Calculated properties

Task: estimate the Hartree-Fock result for WMoS3Se (P3m1).
Answer: theoretical bandgap energy 5.24 eV

Task: estimate the DFT (r2SCAN) result for YSc3O8 (Cm) (-0.8% biaxial strain in the (010) plane).
Answer: strain energy 1.172 meV per atom and avg. in-plane stress (+ = tension) -2.093 GPa

Q: What does DFT (r2SCAN) give for BiNbO6Sr2 (R-3) (cell parameters taken from Ba2BiNbO6)?
A: The theoretical bandgap energy is 2.51 eV.

Task: estimate the DFT (r2SCAN) result for Br3I2Tl5 (C2/m).
Answer: atomic volume 40.1 Å^3/atom

Q: What does LDA (VWN) give for AuCuIn (Imma)?
A: The theoretical bandgap energy is 0.00 eV.

Task: estimate the PET-OMat-S (machine-learned potential) result for CoMnTe (F-43m) (+3% strain along the [111] axis, no transverse cell relaxation).
Answer: softest optical mode frequency at q = 0 (negative if unstable) 162.6 cm⁻¹

Task: estimate the GFN1-xTB (tight binding) result for TiIr7 (Fm-3m) (+1% biaxial strain in the (001) plane).
Answer: atomic volume 15.1 Å^3/atom

In experiments on unstrained OZn (zincite, P63mc), the electron mobility is 200 cm²/(V s) (lattice mobility).
Q: What does PBEsol on HSE06 bands + spin-orbit coupling give for BCT-OZn (+1.6% [001] uniaxial strain)?
A: The electron mobility averaged over all directions at 300 K is 363.9 cm2/V·s, the longitudinal electron mobility (parallel to stress, 300 K) is 417.6 cm2/V·s and the mean transverse electron mobility (⊥ to the loading axis, 300 K) is 337.1 cm2/V·s.

Q: What does DFT (r2SCAN) give for CaO6SeZn2 (R-3) (cell parameters taken from CaZn2TeO6)?
A: The mean distance to the closest neighbouring atom is 1.904 Å and the Se-site bond length averaged over the 6 nearest neighbours is 1.826 Å.

Task: estimate the DFT-PBEsol result for KNa2P (Pmmn).
Answer: bulk modulus B_0 17 GPa

Task: estimate the DFT-PBEsol result for CdHgTe7Zn5 (R3m) (remark: without LO-TO splitting).
Answer: ω_max(Γ) 197 cm⁻¹

Task: estimate the MS-B86bl result for InSe4Ta (P2/c).
Answer: atomic volume 25.4 Å^3/atom